DFT results

rhombohedral K2GeAs2O6 (R-3m) was studied in HSE06, where its static dielectric constant κ equals 12.
TlLaSe2 (R-3m) was studied in r²SCAN, where its static dielectric constant κ equals 21.
Within r2SCAN+rVV10, triclinic Zr(OH)2F2·5H2O (P-1) is found to have a static dielectric constant κ of 6.
trigonal ordered CsGeBr1.5Cl1.5 (P3m1) was studied in r2SCAN+rVV10, where its static dielectric constant κ equals 8.
triclinic PbBrCl3 (P-1) was studied in r2SCAN+rVV10, where its static dielectric constant κ equals 24.
Within r2SCAN+rVV10, tetragonal Li3BN2 (I4/mmm) is found to have a static dielectric constant κ of 13.
rhombohedral ZrV2O7 (R-3m) was studied in r²SCAN, where its static dielectric constant κ equals 14. In experiments on ZrV2O7 (Pa-3), the static permittivity is 15.8 (298 K, above 10 MHz, ceramic with some porosity).
rhombohedral ZnBeSi2O6 (R-3) was studied in r2SCAN+rVV10, where its static dielectric constant κ equals 5.
rhombohedral Ag5Au3S4 (R-3m) was studied in r²SCAN, where its static dielectric constant κ equals 14.
hexagonal Er3CuSiS7 (P63) was studied in r2SCAN+rVV10, where its static dielectric constant κ equals 15.
Within r²SCAN, orthorhombic RbB5C (Pmc21) is found to have a static dielectric constant κ of 7.
RhSi3SbAs2 (Cm) was studied in r2SCAN+rVV10, where its static dielectric constant κ equals 21.
Tl2CO3 (C2/m) was studied in HSE06, where its static dielectric constant κ equals 12.
Within r2SCAN+rVV10, LiPb2InS4 (C2/m) is found to have a static dielectric constant κ of 42.
Within r2SCAN+rVV10, orthorhombic KBi(IO3)4 (P21212) is found to have a static dielectric constant κ of 16.
trigonal CaLa4Ti4O15 (P-3c1) was studied in r²SCAN, where its static dielectric constant κ equals 80. As measured, it has a static permittivity of 41 (hexagonal perovskite, ceramic, at microwave frequency).